With optB88-vdW//rev-vdW-DF2, we obtain for cyclo[C(CH2CH3)CH2CH2CH2CH] adsorbed on Al-terminated Ni2Al3(10-11) (remark: the same calculation in rev-vdW-DF2 missed its lab check on binding energies) a harmonic Gibbs free energy of adsorption at 10 Pa and 200 °C of -0.33 eV, a harmonic Gibbs free energy of adsorption at 10 Pa and 300 °C of -0.04 eV and a harmonic Gibbs free energy of adsorption at 10 Pa and 400 °C of 0.24 eV.

With r²SCAN+rVV10//rev-vdW-DF2, we obtain for CH₃CH(CH₃)NC(CH₃)NC(CH₃)CH₃(ads) on NiAl(100) with Al termination (remark: the same calculation in rev-vdW-DF2 missed its lab check on binding energies) a harmonic Gibbs free energy of adsorption at 10 Pa and 200 °C of -2.18 eV, a harmonic Gibbs free energy of adsorption at 10 Pa and 300 °C of -1.85 eV and a harmonic Gibbs free energy of adsorption at 10 Pa and 400 °C of -1.53 eV.

With optB88-vdW//rev-vdW-DF2, we obtain for Al(iPr2AMD)Cl₂ adsorbed on CoAl(110) with mixed Al–Co termination (iPr-amd: N,N'-diisopropylacetamidinate) (remark: the same calculation in rev-vdW-DF2 missed its lab check on binding energies; the program warned about an electronic state) a harmonic Gibbs free energy of adsorption at 10 Pa and 200 °C of -0.03 eV and a harmonic Gibbs free energy of adsorption at 10 Pa and 300 °C of 0.30 eV.

Calculations on Al(C₂H₅)₂F* on Al-terminated D0₂₃ (tI16) ZrAl₃(110) with rev-vdW-DF2 (remark: this method missed its lab check on binding energies; some starts fell apart, so it may be short-lived) yield a harmonic Gibbs free energy of adsorption at 10 Pa and 200 °C of -0.27 eV, a harmonic Gibbs free energy of adsorption at 10 Pa and 300 °C of 0.02 eV and a harmonic Gibbs free energy of adsorption at 10 Pa and 400 °C of 0.30 eV.